Within rev-vdW-DF2//r²SCAN+rVV10, the reaction tBuCOOH → O2CtBu* + H* (by O-H scission, with the H going to the surface's N; tBuCOOH = pivalic acid) on clean (100)-oriented TiN surface (1.16 nm² supercell) (remark: not checked against measurements) is found to have a ΔE_rxn (separated reactants → adsorbed products) of -1.69 eV. Within scalar-relativistic CCSD(T), an isolated pair of neutral Zn and Ga atoms (lowest electronic state found, relative to the separate atoms) (remark: not checked against measurements) is found to have an interatomic potential energy U(r) at r = 2.4 Å of -0.131 eV. gaseous SbI⁻ (anion of: antimony monoiodide) was studied in ωB97M-V//ωB97X-D3(BJ), where its ground-state multiplicity equals 2. Within optB88-vdW//rev-vdW-DF2, the reaction CCHCCHCH(C)O* → CCHCCCH(C)O* + H* on Ru(10-15) (remark: the same calculation in rev-vdW-DF2 missed its lab check) is found to have a barrier height from the adsorbed reactant to the transition state of 1.01 eV. Within B2GP-PLYP-D3(BJ)//ωB97X-D3(BJ), the gas-phase ion-pair dissociation e⁻ + SbO2Cl → SbOCl⁺ + O⁻ + e⁻ (remark: not checked against measurements) is found to have a 0 K thermochemical threshold energy of 10.90 eV. gaseous Si(CH3)3(N(C(CH3)(NCH(CH3)2))(CH(CH3)2)) (p = 10 Pa, p(N2) = 100 Pa) was studied in unimolecular rate theory on PBE0-D3(BJ) (remark: the same calculation in ωB97M-V missed its lab check on main-group rates; faster routes may be missing), where its log10 of an upper bound on the summed rates of all one-step unimolecular decomposition channels in s⁻¹ at 100 °C equals -18.9, its log10 of an upper bound on the summed rates of all one-step unimolecular decomposition channels in s⁻¹ at 200 °C equals -11.8, its log10 of an upper bound on the summed rates of all one-step unimolecular decomposition channels in s⁻¹ at 300 °C equals -6.2, its log10 of an upper bound on the summed rates of all one-step unimolecular decomposition channels in s⁻¹ at 400 °C equals -2.2 and its minimum possible temperature for the overall single-step unimolecular decomposition rate to reach 0.01 s⁻¹ equals 405 °C. gaseous OsO⁺ (sextet, cation of: osmium monoxide) was studied in ωB97M-V//ωB97X-D3(BJ) (remark: a ground state's spin is unsure), where its ΔE_elec (quartet − sextet) equals -0.01 eV. Within optB88-vdW//rev-vdW-DF2, CH3C(NH)NH2 on Al/Co-terminated CoAl(110) (remark: the same calculation in rev-vdW-DF2 missed its lab check) is found to have an energy of adsorption (negative = exothermic) of -1.71 eV and a formation energy E_f with respect to gaseous CH4, NH3 and H2 of 1.05 eV.